Computed values

Crystal, Symmetry, Case, Functional, Result
TiTaNbAl, F-43m, same cell size and shape as TiTaMoAl, PBEsol, DOS near EF (about ±0.2 eV) 0.860 states/eV per atom; mean magnitude of the group velocity on the Fermi surface 3.075 10⁵ m/s
Y2BiO2, I4/mmm, uniaxially strained by +1.5% along [100], mBEEF, DOS near EF (about ±0.2 eV) 0.116 states/eV per atom; tension-positive uniaxial stress 1.063 GPa
NbBSe, R-3m, uniaxially strained by +1.5% along [1-100], optB88-vdW, DOS near EF (about ±0.2 eV) 0.228 states/eV per atom
Ag2PSe4, I-42m, -, r2SCAN+rVV10+SOC, DOS near EF (about ±0.2 eV) 0.480 states/eV per atom
Al5N4As, Imm2, -, HSE06, DOS near EF (about ±0.2 eV) 0.081 states/eV per atom
Mo2Fe, P-3m1, at p = 2.5 GPa, LDA, DOS near EF (about ±0.2 eV) 0.975 states/eV per atom; electron spin polarization in an energy window around EF 33.51 %; maximum atom-resolved spin moment 1.801 μ_B
V5Sn, Cmmm, -, r2SCAN+SOC, DOS near EF (about ±0.2 eV) 0.863 states/eV per atom
SnPo, F-43m, -, r2SCAN+rVV10+SOC, DOS near EF (about ±0.2 eV) 0.355 states/eV per atom; mean magnitude of the group velocity on the Fermi surface 5.520 10⁵ m/s
TiZrTaSe6, P3m1, +1.5% equibiaxial strain in (0001), optB88-vdW, DOS near EF (about ±0.2 eV) 0.414 states/eV per atom
YNiGe2, Amm2, -, vdW-DF3-opt1, DOS near EF (about ±0.2 eV) 0.511 states/eV per atom; mean magnitude of the group velocity on the Fermi surface 3.624 10⁵ m/s
ErMnCo4, F-43m, -, PBEsol, DOS near EF (about ±0.2 eV) 1.449 states/eV per atom; electron spin polarization in an energy window around EF -75.44 %; maximum atom-resolved spin moment 3.603 μ_B
Si5C, Imm2, at 6 GPa, MS-B86bl, DOS near EF (about ±0.2 eV) 0.052 states/eV per atom
La2NiCu, Amm2, -, PBEsol, DOS near EF (about ±0.2 eV) 1.002 states/eV per atom; mean magnitude of the group velocity on the Fermi surface 2.962 10⁵ m/s; Voigt–Reuss–Hill shear modulus 12.86 GPa; polycrystalline Young's modulus (Hill) 35.57 GPa; free-carrier plasma energy averaged over all directions 3.573 eV; orientationally averaged ρλ figure of merit 13.96 10⁻¹⁶ Ω m²
Zn5AuCu2, I4/mmm, same cell size and shape as Pd5AuCu2, HSE12s, DOS near EF (about ±0.2 eV) 0.238 states/eV per atom
Nb, Fddd, -, optB88-vdW, DOS near EF (about ±0.2 eV) 1.131 states/eV per atom; mean magnitude of the group velocity on the Fermi surface 5.559 10⁵ m/s
CaLiBi, I4/mmm, -, PBEsol, DOS near EF (about ±0.2 eV) 0.303 states/eV per atom; Voigt–Reuss–Hill shear modulus 19.45 GPa; polycrystalline Young's modulus (Hill) 48.76 GPa; stiffness matrix element C11 61.08 GPa; stiffness matrix element C12 29.27 GPa; stiffness matrix element C13 11.49 GPa